Computed values

When Ti<sub>3</sub>Cr<sub>2</sub> (R-3m) (at the lattice parameters of Ti<sub>3</sub>Mo<sub>2</sub>) is calculated with HISS, the theoretical band gap is 0.00 eV. We ran DFT-PBEsol on V<sub>2</sub>WMoSi<sub>4</sub> (Pmm2) and found that its volume is 13.7 Å³/atom. When Mg<sub>2</sub>ZnO<sub>3</sub> (Immm) (+0.8% [001] uniaxial strain) is calculated with DFT-HSE06, the theoretical band gap is 4.68 eV. When MgZn<sub>5</sub>Se<sub>6</sub> (P3m1) is calculated with evGW@r²SCAN, the theoretical smallest direct gap is 3.145 eV.